DFT results

Crystal  Space group  System  Method  Remark  E_f [eV]
Ti3VMn4  P4/mmm, tetragonal  neutral Mn-on-vanadium antisite, 32-atom cell, from the pure elements  optB86b-vdW  doubtful: it includes the strain energy of another functional's geometry  0.62